Calculated properties

Formula; Space group; Case; Method; Remark; Specific surface energy [J m-2]
scandium molybdenum oxide ScMoO2; R-3m; (10-10) surface, thickness t = 3.5 Å; HISS; doubtful: it includes the strain energy of another functional's geometry; 1.5
Ba-Ir-In compound BaIrIn2; Cmcm; (001) surface, thickness t = 12.1 Å; r2SCAN+SOC; doubtful: it includes the strain energy of another functional's geometry; 0.8
tantalum tungsten nitride TaWN; P31m; (10-10) surface, thickness t = 9.0 Å; optB88-vdW; doubtful: it includes the strain energy of another functional's geometry; 2.7
Co2Pt; Pnma; (100) surface, 7.7 Å film; HSE03; doubtful: it includes the strain energy of another functional's geometry; 2.0